Crystal & Symmetry & System & Method & Remark & Result \\
\hline
product complex of PtF$_{6}$ + CH$_{3}$CH(CH$_{3}$)OH → Pt(CH$_{3}$CH(CH$_{3}$)O)F$_{5}$ + HF (gas-phase protolysis) & - & spin multiplicity 3 & ωB97M-V//ωB97X-D3(BJ) & not checked against measurements; strong spin-orbit coupling is left out & ΔH(298 K) relative to separated reactants -201.3 kJ mol⁻¹ \\
beta-Si$_{3}$N$_{4}$ & P6$_{3}$/m & Hf atom occupying a Si lattice site complexed with a N vacancy, N site in a shell of 3 Si, mean radius 1.74 Å, charge states -2 and -3 with net moments of 1 μB and 0 μB respectively & DD-r2SCAN & - & triple acceptor level (3-/2-) above E$_{v}$ 6.19 eV; triple acceptor level (3-/2-) below E$_{c}$ 0.76 eV \\
Mo$_{3}$Al & Pm$\bar{3}$n & Sn atom occupying a Mo lattice site & RPBE on r2SCAN geometries & not checked against measurements & solution energy of Sn relative to bulk Sn and bulk Mo 2.20 eV \\
3C-SiC & - & vanadium atom occupying a Si lattice site, 3C polytype, charge 0, spin 1/2, about D2d symmetry, nucleus: Si with 4 C at 1.89 Å, 4.36 Å from the atom with the most spin, mean of 4 alike & r2SCAN on HSE06 geometries & the isotropic part lacks core polarization & Si-29 contact hyperfine constant -1.16 MHz; anisotropic part b of the silicon-29 hyperfine interaction (where A∥ = a + 2b) -0.20 MHz \\